First-principles data

[r²SCAN] Al4 Au1 Y1 (space group Cmcm): L* value = 83, colour parameter a* = 1, colour coordinate b* = -1, chroma C* = 1
[r²SCAN] Ni3CuGe2 (space group Imma): copper electric field gradient (Vzz) = -0.43 ×10²¹ V/m², EFG asymmetry parameter η at the Cu site = 0.85, size of the Cu NMR quadrupolar coupling CQ = 2.29 MHz, highest NQR transition frequency for Cu = 1.28 MHz